First-principles data

PBE predicts that a neutral Ni vacancy (8-fold site) in YNi5 (P6/mmm) (36-atom cell) has an average outward displacement of the defect's nearest neighbors of -0.031 Å and a max. displacement of host atoms of 0.050 Å.

LDA gives a neutral Al-site vacancy (V_Al) in perovskite Ti3AlC (35-atom cell, from the pure elements) (remark: doubtful: it includes the strain energy of another functional's geometry) an energy of formation of 4.15 eV.

PBEsol gives Hf2CuAl3 (Cm, #8) a lattice constant a of 9.707 Å, a b-axis length of 4.289 Å and a lattice parameter c of 6.217 Å.

r2SCAN+rVV10 predicts that Te substituting for S in TaWSSe3 (P3m1) (1 in 4) has a density of states within about 0.4 eV of the Fermi energy of 0.321 states/eV per atom.